Computed values

YbMn2Si2 (I4/mmm) / DFT (r2SCAN) / net moment: 0.00 μB per atom
monoclinic PtRhTe4 (platinum rhodium telluride) (P2/m) / r2SCAN+rVV10 / interband ε2 (3 eV): 12 / interband ε2 (5 eV): 5.9
rhombohedral B3O9ScSr3 (R-3) / DFT (r2SCAN) / field gradient Vzz (Sr): -4.53 ×10²¹ V/m² / field gradient's asymmetry (Sr): 0.48 / quadrupole coupling size (Sr): 33.4 MHz / highest NQR line (Sr): 5.47 MHz / field gradient Vzz (B): 2.71 ×10²¹ V/m² / field gradient's asymmetry (B): 0.17
tetragonal Hf-Fe-In compound Hf5Fe4In (P4/mmm) / DFT (r2SCAN) (remark: metallic, and in good metals electrons carry most of the heat) / bulk over shear modulus: 2.19 / longitudinal sound speed: 4.17 km/s / transverse sound speed: 2.22 km/s / mean sound speed: 2.48 km/s / Debye temperature: 289 K / minimum lattice thermal conductivity: 0.73 W/(m K)
Lu2MoO6 (I41/acd) / hybrid DFT (HSE06) / theoretical band gap: 3.47 eV
hexagonal Ti-Nb-Sn compound Ti5NbSn3 (P6_3/mcm) / DFT (r2SCAN) / field gradient Vzz (Nb): -5.28 ×10²¹ V/m² / field gradient's asymmetry (Nb): 0.00 / quadrupole coupling size (Nb): 40.9 MHz / highest NQR line (Nb): 6.81 MHz / field gradient Vzz (Sn): 3.32 ×10²¹ V/m² / field gradient's asymmetry (Sn): 0.23
orthorhombic La-Cu-Zn compound La2Cu5Zn (Cmcm) / DFT (r2SCAN) / interband ε2 (0.5 eV): 119 / interband ε2 (0.75 eV): 65 / interband ε2 (1 eV): 46 / interband ε2 (1.25 eV): 31 / interband ε2 (1.5 eV): 23 / interband ε2 (2 eV): 12
orthorhombic FeSbTe (Pmn2_1) / DFT (r2SCAN) / mean Bader basin volume (Fe): 12.8 Å³ / mean Bader basin volume (Sb): 24.6 Å³ / mean Bader basin volume (Te): 26.7 Å³
triclinic As2CuFe2H2O10 (P-1) / r2SCAN+U / nearest neighbours (H–O): 0.97 Å / nearest neighbours (As–O): 1.67 Å / nearest neighbours (Fe–O): 1.91 Å / nearest neighbours (Cu–O): 1.94 Å
monoclinic As3SbTe6 (P2_1/m) / r2SCAN+rVV10 / elastic constant (C44): 5.4 GPa / elastic constant (C55): 9.6 GPa / elastic constant (C66): 23.6 GPa / elastic constant (C15): 3.6 GPa / elastic constant (C25): 4.3 GPa / elastic constant (C35): -4.1 GPa
rhombohedral SiTeY2 (R-3m) / r2SCAN+rVV10 / field gradient Vzz (Y): 0.56 ×10²¹ V/m² / field gradient's asymmetry (Y): 0.00 / field gradient Vzz (Si): 0.07 ×10²¹ V/m² / field gradient's asymmetry (Si): 0.00 / field gradient Vzz (Te): 0.39 ×10²¹ V/m² / field gradient's asymmetry (Te): 0.00
trigonal TbDyCu2O4 (terbium dysprosium copper oxide) (P-3m1) / DFT (r2SCAN) (remark: 4f levels left out) / theoretical least direct gap: 2.99 eV
monoclinic Sc-Nb-Mn compound ScNb2Mn9 (C2/m) / DFT (r2SCAN) / elastic constant (C44): 58.7 GPa / elastic constant (C55): 71.8 GPa / elastic constant (C66): 78.6 GPa / elastic constant (C15): -1.9 GPa / elastic constant (C25): -4.5 GPa / elastic constant (C35): -8.1 GPa
orthorhombic La-Zn-Sn compound La2Zn3Sn6 (Cmcm) / DFT (r2SCAN) / energy of formation: -0.45 eV per atom
trigonal Ba3Ta2MoO9 (barium tantalum molybdenum oxide) (P-3m1) / r2SCAN+U / site moments (Ta): -0.13 μB / site moments (Mo): 1.57 μB
tetragonal U2OsC2 (uranium osmium carbide) (I4/mmm) / DFT (r2SCAN) (remark: metallic, and in good metals electrons carry most of the heat) / bulk over shear modulus: 3.18 / longitudinal sound speed: 4.22 km/s / transverse sound speed: 1.99 km/s / mean sound speed: 2.24 km/s / Debye temperature: 270 K / minimum lattice thermal conductivity: 0.75 W/(m K)